{"compound": "NH2/hydroxylated wz-ZnO(0001) with a bridging OH coverage of 5.6 nm⁻²", "system": "coverage 0.92 per nm², intact", "method": "r2SCAN+rVV10", "remark": "the gap nearly closes, so it's sensitive to the cell and method; the slab has an unscreened polarization field", "shortest N-Zn bond length between adsorbate and surface [Å]": 2.06, "maximum adsorption-induced N–H bond length change [Å]": -0.007}
{"compound": "SiH3(NMe2) adsorbed on bare amorphous InGaZnO4", "system": "coverage 0.86 per nm², intact", "method": "r2SCAN+rVV10", "remark": "one small patch, and a learned potential made the glass; at best metastable, as a reacted form is lower in r2SCAN+rVV10", "shortest N-Zn bond length between adsorbate and surface [Å]": 2.00, "shortest Si-O bond length between adsorbate and surface [Å]": 1.80, "maximum adsorption-induced Si–N bond length change [Å]": 0.216, "maximum adsorption-induced Si–H bond length change [Å]": 0.132, "maximum adsorption-induced C–N bond length change [Å]": 0.032}